Calculated properties

crystal & symmetry & case & method & remark & net spin magnetization integrated over the cell [Bohr magnetons] & largest on-site spin moment [Bohr magnetons] \\
\hline
MgCd7O8 & P3m1 & Cu_Cd center (site 2 of 3), 1 out of 21 & r2SCAN & doubtful: the moment doesn't fit the electron count, so bands are partly filled on this k-mesh & 1.239 & 0.741 \\
In3GaAl3N7 & R3m & C_N center (site 3 of 7), 1 out of 21 & PBEsol & doubtful & 0.232 & 0.033 \\
SrLa2P2N6 & P-1 & neutral v_N center (site 3 of 3), supercell size: 33 atoms & r2SCAN & - & 1 & 0.129 \\
Ge2PtSe2Te2 & - & Ga substituting for Ge in a sheet, 1 in 10 & r2SCAN & doubtful & 0.496 & 0.049 \\
TaVO5 & Pnma & Al_V center, 1 out of 4 & r2SCAN+rVV10 & - & 2 & 0.262 \\
strontium stannate & P2_1/m & H_O center (site 2 of 3), 1 out of 18 & r2SCAN & - & 1 & 0.203 \\
Ca2AsI & R-3m & neutral I_i center, supercell size: 28 atoms & r2SCAN & - & 1 & 0.488 \\
Cd5ZnS5Te & P3m1 & Ga_Cd center (site 1 of 5), 1 out of 20 & HSE06 & doubtful & 0.000 & 0.000 \\
Ba2VS4 & P2_1/m & neutral Va_S center (site 2 of 3), supercell size: 28 atoms & HSE03 & - & 6 & 1.642 \\
CsLi2YBr6 & P1 & Cd_Li center (site 2 of 2), 1 out of 6 & SOGGA & - & 1.001 & 0.300 \\
chalcopyrite copper aluminum disulfide & - & Ge_S center, 1 out of 16 & r2SCAN & doubtful & 0.222 & 0.052 \\
orthorhombic calcium zirconate & Pnma & Sr_Zr center, 1 out of 8 & r2SCAN & - & 2 & 0.564 \\